formation of 2 CCC* from open-chain C6* on TaSi2(10-12) with Si termination, chain-C6: a chain of bare carbon atoms
functional: harmonic transition-state theory on optB88-vdW//rev-vdW-DF2
remark: the same calculation in rev-vdW-DF2 missed its lab check on barriers; the surface itself rearranges; a much lower path may exist
base-10 logarithm of the forward reaction rate constant in s⁻¹ at 200 °C: -2.5
base-10 logarithm of the forward reaction rate constant in s⁻¹ at 300 °C: 0.5
base-10 logarithm of the forward reaction rate constant in s⁻¹ at 400 °C: 2.6
log10 of the reverse rate coefficient in s⁻¹ per surface site at 300 °C, for unit coverages of the reacting species: -3.9

YF3(s) [Pnma], etch reaction YF3(s) + HNMe2(g) → YF2(NMe2)(g) + HF(g)
functional: rev-vdW-DF2//r²SCAN+rVV10
remark: only r2SCAN+rVV10 has a lab check's verdict
overall reaction energy per atom removed: 5.45 eV

bare C54-TiSi2(001), surface Si atom (bonded to 2 Si and 4 Ti, and to C of the adsorbate; 0.1 Å above the adsorbate-free surface's top heavy atom) beside intact adsorbed pyrrole, coverage 0.64 per nm²
functional: PBEsol ΔSCF on r²SCAN+rVV10 geometries
remark: its lab check passed, but had no case like this; the thin slab distorts; the surface is metastable, as it has a lower form
Si 2p3/2 core-electron binding energy (CEBE) from EF on a scale anchored to one measured line: 99.43 eV
XPS chemical shift of Si 2p3/2 from the substrate component: 0.28 eV

initially bare monoclinic HfO2(-111), then modified (O replaced by 2 F: 0.8 per nm²), recoil ejection of HfF from the surface, kick along the outward normal to the group HfF as a whole with ligands that it shared with its neighbours, which has 5 Hf-O, 1 Hf-F and 1 F-Hf bonds to the surface and whose Hf lies 1.23 Å below the highest atom, 1.31 nm² cell at 0 K, one trajectory after a recoil of 19.28 eV
functional: r²SCAN molecular dynamics
remark: may be off, as the trajectory didn't conserve energy well
potential energy gain after 146.69 fs: 13.03 eV
potential energy gain after 186.24 fs: 13.02 eV
potential energy gain after 226.66 fs: 13.85 eV
potential energy gain after 275.3 fs: 13.24 eV
potential energy gain after 327.47 fs: 13.88 eV